compound & symmetry & theory & shortest C–H distance [Å] & shortest C–O distance [Å] & shortest C–N distance [Å] & nearest-neighbour C–C distance [Å] \\
\hline
C15H16N2O3 & P-1 & r²SCAN+rVV10 & 1.08 & 1.22 & 1.34 & 1.36 \\